Na3NbS2Se2 (Fmm2) by r2SCAN+rVV10 → volume 24 Å3/atom
ZrPtGe2 (P4/nmm) by PBEsol (remark: without LO-TO splitting) → top zone-centre optical mode 229 cm⁻¹
TaWCSe2 (P3m1) by LDA → density of states within about 0.2 eV of the Fermi energy 0.323 states/eV per atom
beryllium zinc selenide BeZn3Se4 (R3m) by r2SCAN → formation energy per atom -0.8 eV per atom
indium platinum silicide InPt2Si2 (C2/m) by PET-OMAD-S (machine-learned potential) → formation energy per atom -0.5 eV per atom
PbIn2S2Te2 (R3m) by rVV10 → lowest zone-center optical phonon frequency (negative if imaginary) -35.63 cm⁻¹
Ag3SeO4F (P-43m) by PBEsol → formation energy per atom -0.5 eV per atom
Pd2NiSn intermetallic (Fm-3m), keeping the Pd2AgSn lattice by v2-sregTM → net magnetic moment μ 0.0 μB/atom
ZrPd2Au intermetallic (I4/mmm), at 20 GPa by r2SCAN → density of states within about 0.2 eV of the Fermi energy 0.292 states/eV per atom, Fermi-surface average of vF 6.446 10⁵ m/s
WMo2S5Te (P3m1), +1% (0001) biaxial strain by SevenNet-l3i5+D3(BJ) (machine-learned potential) → volume 18 Å3/atom
NiIr7 intermetallic (Fm-3m) by SevenNet-0 (machine-learned potential) → volume 14 Å3/atom
Zr4PdAg3 intermetallic (P4/mmm) by LDA (remark: doubtful: it includes the strain energy of another functional's geometry) → formation energy per atom -0.2 eV per atom